r²SCAN+rVV10 predicts that trigonal Eu2BrF3 in P-3m1 has an E_form of -3.7 eV/atom.